Task: estimate the r²SCAN molecular dynamics result for one impact of a neutral 25 eV Ne atom on amorphous SiO2 (1.4 free OH nm⁻²) (incidence ⊥ surface, O 0.34 Å off the incident axis at depth 0.6 Å, Si 1.46 Å off it at depth 1.2 Å, slab T = 0 K, depth from the top host atom (+ below, − above)) (remark: the total energy wasn't well conserved; one trajectory, not a mean; a learned potential made the glass).
Answer: kinetic energy of the slab (at 41.5 fs) 7.32 eV, kinetic energy of the slab (at 53.5 fs) 5.19 eV, kinetic energy of the slab (at 101.5 fs) 5.52 eV, kinetic energy of the slab (at 152.5 fs) 5.96 eV, kinetic energy of the slab (at 246.5 fs) 8.04 eV and kinetic energy of the slab (at 324.9 fs) 7.73 eV

Q: What does r²SCAN molecular dynamics give for the recoil ejection of O from the surface of pristine monoclinic HfO2(-111) (T = 0 K, cell area A = 1.31 nm², E_recoil = 13.7 eV, outward and ⊥ surface, O bound to 4 substrate Hf atoms, height −1.94 Å relative to the topmost atom, single trajectory)?
A: The magnetic moment within the O's atomic spheres (at 41.61 fs) is 1.03 μB, the magnetic moment within the O's atomic spheres (at 51.84 fs) is 1.07 μB, the magnetic moment within the O's atomic spheres (at 63.24 fs) is 1.15 μB and the magnetic moment within the O's atomic spheres (at 75.54 fs) is 1.27 μB.

Q: What does DFT-HSE06 give for the Au-Ge pair (Au_Si–Ge_Si) in diamond cubic silicon (charge 0, spin 3/2, about C3v symmetry, nucleus: Si with 4 Si at 2.34 to 2.36 Å, 3.87 Å from the atom with the most spin, mean of 6 alike) (remark: the ground state is unsure)?
A: The net spin on the atom (in its Voronoi cell) is 0.039 electrons, the net s spin on the atom (in its PAW sphere) is 0.001 electrons, the net p spin on the atom (in its PAW sphere) is 0.010 electrons and the net d spin on the atom (in its PAW sphere) is 0.004 electrons.

Q: What does r²SCAN+rVV10 give for a free-standing (111) film of 5 cation layers cut from polar orthorhombic (Pca21) ZrO2 (polar axis c, with 1 HF taken up on each face per 46 Å² cell) (remark: not checked against measurements; it may have no barrier to the lower form; sensitive to the arrangement of H; only metastable)?
A: The vacuum level at the polarization's positive face minus that at its negative face is -1.29 eV.

Q: What does RPBE give for an ordered alloy with Sn substituting for 1 of 16 Mo atoms in Mo (molybdenum) (No. 229) (Mo15Sn (Pm-3m), neutral cell, [100] uniaxial tension with lateral and shear stresses relaxed)?
A: The true tensile stress (at 1% tensile strain) is 2.85 GPa, the true tensile stress (at 2.5% tensile strain) is 6.82 GPa, the true tensile stress (at 5% tensile strain) is 12.5 GPa, the true tensile stress (at 7.5% tensile strain) is 17.0 GPa, the true tensile stress (at 10% tensile strain) is 19.7 GPa and the true tensile stress (at 12.5% tensile strain) is 20.6 GPa.

Task: estimate the B3LYP-D4/C-PCM result for the third transition structure of aqueous HF2⁻ cleaving the Si-O bond of Si(OSiH3)(OH)2-OH (SiO2 cluster model) with NH4⁺ present (3 further explicit waters, etchant at 1 mol/L, its parts already together, associative path; at this point: Si-O breaks).
Answer: Si-O distance (bond to the leaving group) 2.238 Å and magnitude of the imaginary frequency 123 cm-1

Task: estimate the rev-vdW-DF2 on r²SCAN+rVV10 geometries result for the reaction Si-O + H2S → Si-SH + H-O of one molecule with one Si-O bond in amorphous organosilicate dielectric (SiCOH) containing one -CH3 group per silicon atom (simulated as Si22C22O33H66) (at a typical Si–O–Si linkage of 149°, breaking bond 1.61 Å, target Si bonded to 3 O and 1 C, leaving O to 2 Si) (remark: barely checked against measurements; the glass is a bond-switching model; probably about 0.2 eV too low, to judge by coupled cluster on molecules; a higher saddle may lie on the way).
Answer: transition-state energy (relative to the free gas and the empty glass) 1.71 eV and activation barrier (from the molecule's lowest state beside the bond) 2.14 eV

Q: What does DFT-HSE06 give for an O vacancy with added H and Cl near the interface of SiO2 on Si(001) (model 2) (distance from interface 1 into the Si: 0.8 Å) (remark: one site in one model; a metastable level; this method missed its lab check)?
A: The transition level above valence band of Si (+2/+1) is 0.22 eV.

Q: What does harmonic transition-state theory on rev-vdW-DF2 give for the reaction Ru(dmbd)(CO)3* → Ru(dmbd)(CO)2* + CO* on Ru(10-15) (dmbd: 2,3-dimethylbutadiene) (remark: this method missed its lab check on barriers; a bond is so stretched that an adsorbate may be little more than its pieces; an earlier saddle may be higher; it probably has a faster way to split)?
A: The log10 of the backward rate constant in s⁻¹ (300 °C, per site at unit coverages) is 2.1.

Task: estimate the HSE06 on r²SCAN geometries result for an O atom (bonded to 1 In, 1 Ga and 2 Zn; 3.96 Å from the defect) at an O vacancy with one H 2.3 Å away (charge -1; as H on metal; the missing O was bonded to 3 In and 1 Ga; the metals nearest to the vacant site are In at 1.9 Å, In at 1.9 Å, Ga at 2.1 Å, In at 2.6 Å and Ga at 3.6 Å) in non-crystalline InGaZnO4 (remark: such values missed their lab check; a learned potential made the glass; it may ionize in a larger cell; metals trap two of the electrons, and in HSE06 such forms are almost never as stable as charge +1; the sign means little, as η is near 1).
Answer: quadrupole coupling C_Q of ¹⁷O -2.80 MHz

Task: estimate the DFT-PBEsol result for substitutional Ru on Ni sites at the Σ11 (113)[1-10] symmetric tilt grain boundary of fluorite-type NiSi2 (Γ = 1/0.72 atoms/nm²) (remark: not checked against measurements; the cut leaves faces that lie above the crystal's plain ones).
Answer: Rice-Wang change in the work of separation per solute atom (negative if embrittling) (solute left where the cleavage finds it) 0.90 eV

Q: What does PBE0-D3(BJ)//ωB97X-D3(BJ) give for the gas-phase abstraction ScCp2Cl + H → ScCp2 + HCl (remark: the same calculation in ωB97M-V missed its lab check on activation energies; the saddle lies below the separated products)?
A: The activation enthalpy at 298 K (from separated reactants, doublet path) is 27.7 kJ/mol.

Q: What does binary-encounter-Bethe (BEB) theory on Hartree-Fock orbitals with an ωB97M-V threshold give for gaseous Co(CO)2(NO)(PMe3) (name: dicarbonyl(nitrosyl)(trimethylphosphine)cobalt) (remark: not checked against measurements; its ionization threshold is unsure; spin-contaminated)?
A: The total electron-impact ionization cross section at 8 eV is 0.174 Å², the total electron-impact ionization cross section at 10 eV is 0.665 Å², the total electron-impact ionization cross section at 12 eV is 1.23 Å², the total electron-impact ionization cross section at 15 eV is 2.34 Å², the total electron-impact ionization cross section at 20 eV is 5.67 Å² and the total electron-impact ionization cross section at 30 eV is 12.3 Å².

Q: What does HSE06 on r²SCAN geometries give for an In atom (bonded to 5 O; 3.80 Å from the defect) at two interstitial H from a split H2 (charge 0; as one H on metal and a hydroxyl; the metals nearest to either H are Zn at 1.7 Å, Zn at 2.0 Å, In at 2.5 Å, In at 2.6 Å and In at 2.6 Å) in amorphous indium gallium zinc oxide with an atomic ratio of In:Ga:Zn = 5:1:3 (remark: such values missed their lab check, which had only other elements; a learned potential made the glass; the sign means little, as η is near 1)?
A: The quadrupole coupling C_Q of ¹¹⁵In is -165 MHz.

Task: estimate the binary-encounter-Bethe (BEB) theory on G0W0 levels//ωB97X-D3(BJ) result for gaseous AlH2(OSiMe3) (name: dihydrido(trimethylsiloxo)aluminium) (remark: not checked against measurements).
Answer: total electron-impact ionization cross section at 100 eV 17.5 Å², total electron-impact ionization cross section at 200 eV 13.6 Å², total electron-impact ionization cross section at 500 eV 7.82 Å² and total electron-impact ionization cross section at 1000 eV 4.70 Å²

Task: estimate the r²SCAN+rVV10 with HSE06 band edges result for interstitial Pd in galena (PbS) (Fm-3m) (in the growth that favours it most, with chemical potentials relative to the elements of -0.25 eV for Pd) (remark: a lower state may be missing; not checked against measurements).
Answer: formation energy with Fermi level at valence band top (charge +1) 1.29 eV, formation energy with Fermi level at valence band top (charge 0) 1.25 eV and formation energy with Fermi level in mid gap 1.25 eV

Task: estimate the HSE06 on r²SCAN geometries result for wurtzite CdSe (P63mc) with Cl on 6.25% of the Se sites (1.1×10²¹ cm⁻³) (periodic array of neutral dopants, at the undoped r2SCAN+rVV10 lattice, no spin-orbit coupling) (remark: this method missed its lab check).
Answer: theoretical change in the band gap on doping (between the host-like band edges) -0.173 eV

Task: estimate the r²SCAN+rVV10 result for the reaction N-SiH2(NMe2)* + NH3 → N-SiH2(NH2)* + HNMe2 (co-reactant's ligand exchange; following N-H* + SiH2(NMe2)2 → N-SiH2(NMe2)* + HNMe2; the grafted Si is bonded to one NH of the surface) on β-Si3N4(0001) with 6.0 NH2 and 6.0 NH per nm² (1.50 nm² cell).
Answer: H-N distance at the transition state (a bond that the reaction forms) 1.23 Å, Si-N distance at the transition state (a bond that the reaction forms) 2.08 Å, N-H distance at the transition state (a bond that the reaction breaks) 1.37 Å, Si-N distance at the transition state (a bond that the reaction breaks) 1.89 Å and lower bound on the transition state's imaginary frequency 1098 cm-1

Q: What does DD-r²SCAN + one-dimensional multiphonon theory with HSE06 coupling give for Ru at an interstitial site in 4H-silicon carbide (No. 186) (total magnetic moment 1 μB for q = +1 and 0 μB for q = 0, metastable configuration at q = +1) (remark: one charge is never the lowest (negative U); from an extrapolated curve; other routes probably dominate; depends on where the coupling is taken; such values missed their lab check badly, and real capture can be far faster)?
A: The direct multiphonon capture cross-section at 300 K (hole capture at charge 0) is 9.3e-22 cm².

Q: What does rev-vdW-DF2 give for the reaction TiCpCl3(g) + 3 SiH4(g) → TiSi2(s) + CpH(g) + SiCl2(g) + 5 H2(g) + HCl(g) (remark: this method missed its lab check, putting depositions too far uphill)?
A: The electronic reaction energy is 2.58 eV, the reaction free energy with each gas at 1 bar (200 °C) is 0.12 eV, the reaction free energy with each gas at 1 bar (300 °C) is -0.35 eV and the reaction free energy with each gas at 1 bar (400 °C) is -0.83 eV.

Task: estimate the rev-vdW-DF2 result for the reaction NbH3Cp2* → NbH2Cp2* + H* on Si-terminated NbSi2(10-12) precovered with 4.9 I per nm² (lateral cell area: 2.05 nm²) (remark: this method missed its lab check on clean surfaces' barriers; the surface itself rearranges; any barrier to entering the layer is left out).
Answer: energy of the transition state relative to the gas-phase reactant -0.35 eV

Task: estimate the transition-state theory on RPBE with r²SCAN+rVV10's prefactor result for a single Zn atom adsorbed at the B step edge (triangular microfacet) of Cu(111) (remark: the same calculation in r2SCAN+rVV10 missed its lab check on barriers; the prefactor is assumed, and may be tenfold off).
Answer: rate per path of descending the step by exchange (25 °C) 3e+08 s⁻¹, rate per path of descending the step by exchange (100 °C) 1.7e+09 s⁻¹, rate per path of descending the step by exchange (250 °C) 1.2e+10 s⁻¹ and rate per path of descending the step by exchange (400 °C) 3.6e+10 s⁻¹

Task: estimate the LAK on r²SCAN geometries result for the O atom (of those within 4 Å) whose 1s level changes most at interstitial H (charge -1) in amorphous In-Ga-Zn oxide (In:Ga:Zn = 1:3:6) (remark: such values missed their lab check; a learned potential made the glass; some sites include a lasting rearrangement of the glass; most sites probably have a lower form).
Answer: size of the quadrupole coupling C_Q of ¹⁷O (mean over the 7 sites where it's bonded to 1 Ga and 3 Zn) 2.70 MHz, size of the quadrupole coupling C_Q of ¹⁷O (mean over the 3 sites where it's bonded to 1 In, 1 Ga and 1 Zn) 4.24 MHz and size of the quadrupole coupling C_Q of ¹⁷O (mean over the 3 sites where it's bonded to 4 Zn) 1.81 MHz

Q: What does PBEsol ΔSCF on r²SCAN+rVV10 geometries give for an O atom (in C4H10GaO3; bonded to C and O) of the adsorbed product of the step O-GaEt2* + O3 → O-GaEt(CH2CH2-OOOH)* (earlier: GaEt3 binds at O-H and loses Et as C2H6) on OH-covered β-Ga2O3(010) (terminal hydroxyl density 5.8 nm⁻², bridging hydroxyl density 5.8 nm⁻²) (at a coverage of 0.73/nm²) (remark: its lab check passed, but had no case like this; the product may have lower forms; less sure, as electrons probably drifted into a level that the hole pulls down)?
A: The core-level O 1s binding energy (from the vacuum level of the adsorbate-free surface, calibrated to one measured line) is 538.54 eV and the core-level O 1s binding-energy shift (relative to the substrate's own line) is 2.77 eV.